Computed values

We ran HSE06-D3(BJ) on r²SCAN+rVV10 geometries on a single H₂S molecule on freestanding graphene with a pore formed by removing one six-carbon ring and substituting N for the 6 edge atoms (remark: r2SCAN+rVV10 missed its lab check on the few such cases measured; assumes that the spin changes freely; the molecule can also react with the sheet; partly strain, at r2SCAN+rVV10's lattice constant) and found that its barrier to pass through the sheet from its deepest physisorption well is 1.49 eV.